Computed values

Calculations on the Bi_Si-V_Si complex in diamond cubic Si (#227) (net spin 2 μB at charge +1 and 1 μB at charge 0) with DFT-r2SCAN (remark: the spin is unsure; may be a broken-symmetry spin state; such energies were too low in their lab check) yield a vertical emission energy for radiative capture of an electron by the defect in charge state +1 of 0.71 eV, an E_opt (vertical), electron photoionization to the conduction band from charge 0 of 0.76 eV and a vertical absorption energy for exciting a valence band electron to the defect at charge +1 of 0.07 eV. With DD-r2SCAN, we obtain for the P_O defect in m-HfO2 (on the O site with 4 Hf neighbours at a mean 2.20 Å, net spin 0 μB at charge +3 and 1 μB at charge +2, in a metastable form at charge +2) (remark: it has rearranged away from the named sites; one charge is never the lowest (negative U); the host also self-traps holes; such values missed their lab check) a vertical optical emission energy, defect to valence band, charge +2 before capture of 3.72 eV and a vertical absorption energy for exciting a valence band electron to the defect at charge +3 of 6.04 eV. With DFT-HSE06, we obtain for the Rh_i defect in alpha-Al2O3 (net spin 0 μB at charge +3 and 1 μB at charge +2, in a metastable form at charge +3) (remark: such energies were too low in their lab check) a vertical emission energy for radiative capture of an electron by the defect in charge state +3 of 3.16 eV, an E_opt (vertical), electron photoionization to the conduction band from charge +2 of 6.49 eV, a vertical optical emission energy, defect to valence band, charge +2 before capture of 1.63 eV and a vertical absorption energy for exciting a valence band electron to the defect at charge +3 of 4.96 eV. Calculations on the Os_Si defect in 4H-SiC (on the quasi-cubic site of Si, net spin 2 μB at charge +2 and 1 μB at charge +1) with HISS (remark: such values missed their lab check) yield a vertical emission energy for radiative capture of an electron by the defect in charge state +2 of 2.95 eV, an E_opt (vertical), electron photoionization to the conduction band from charge +1 of 3.51 eV, a vertical optical emission energy, defect to valence band, charge +1 before capture of 0.17 eV and a vertical absorption energy for exciting a valence band electron to the defect at charge +2 of 0.74 eV. With HISS, we obtain for the Hg_Si defect in α-quartz SiO2 (net spin 1 μB at charge +1 and 0 μB at charge 0) (remark: it has rearranged away from the named sites; the same atoms are lower as another defect; such values missed their lab check) a vertical emission energy for radiative capture of an electron by the defect in charge state +1 of 6.42 eV, an E_opt (vertical), electron photoionization to the conduction band from charge 0 of 8.83 eV, a vertical optical emission energy, defect to valence band, charge 0 before capture of 0.14 eV and a vertical absorption energy for exciting a valence band electron to the defect at charge +1 of 2.55 eV. Calculations on the N_Si defect in β-Si3N4 (net spin 1 μB at charge +2 and 0 μB at charge +1) with DFT-HSE06 (remark: a lower electronic state was found; such energies were too low in their lab check) yield a vertical emission energy for radiative capture of an electron by the defect in charge state +2 of 4.04 eV and a vertical absorption energy for exciting a valence band electron to the defect at charge +2 of 1.73 eV. Calculations on the Hg_Ge defect in diamond-cubic Ge (#227) (net spin 2 μB at charge 0 and 1 μB at charge -1) with DFT-HSE06 (remark: the spin is unsure; less sure for a partly filled level; depends on the cell's size; such energies were too low in their lab check) yield a vertical emission energy for radiative capture of an electron by the defect in charge state 0 of 0.58 eV, an E_opt (vertical), electron photoionization to the conduction band from charge -1 of 0.66 eV, a vertical optical emission energy, defect to valence band, charge -1 before capture of 0.13 eV and a vertical absorption energy for exciting a valence band electron to the defect at charge 0 of 0.21 eV. Calculations on a vacancy of O in monoclinic ZrO2 (P21/c) (on the O site with 3 Zr neighbours at a mean 2.09 Å, net spin 0 μB at charge +2 and 1 μB at charge +1) with DD-r2SCAN (remark: the host also self-traps holes; such values missed their lab check) yield a vertical optical emission energy, defect to valence band, charge +1 before capture of 2.83 eV and a vertical absorption energy for exciting a valence band electron to the defect at charge +2 of 5.15 eV. Calculations on the S_Si defect in zinc-blende SiGe (#216) (an ordered alloy, net spin 1 μB at charge +1 and 0 μB at charge 0) with DFT-r2SCAN (remark: such energies were too low in their lab check) yield a vertical emission energy for radiative capture of an electron by the defect in charge state +1 of 0.25 eV, an E_opt (vertical), electron photoionization to the conduction band from charge 0 of 0.29 eV, a vertical optical emission energy, defect to valence band, charge 0 before capture of 0.48 eV and a vertical absorption energy for exciting a valence band electron to the defect at charge +1 of 0.53 eV. Calculations on interstitial C in β-Ga2O3 (C2/m) (net spin 0 μB at charge 0 and 1 μB at charge -1, in a metastable form at charge 0) with DFT-HSE06 (remark: a lower electronic state was found; the host also self-traps holes; such energies were too low in their lab check) yield a vertical optical emission energy, defect to valence band, charge -1 before capture of 1.90 eV. Calculations on the Ga_C defect in C (#227) (net spin 2 μB at charge +1 and 1 μB at charge 0) with DFT-HSE06 (remark: such energies were too low in their lab check) yield a vertical emission energy for radiative capture of an electron by the defect in charge state +1 of 4.98 eV and a vertical absorption energy for exciting a valence band electron to the defect at charge +1 of 0.32 eV. With DFT-HSE06, we obtain for W on Hf's site in HfZrO4 (Pc) (net spin 2 μB at charge -2 and 1 μB at charge -3) (remark: one charge is never the lowest (negative U); the host also self-traps holes; such energies were too low in their lab check) a vertical optical emission energy, defect to valence band, charge -3 before capture of 3.75 eV.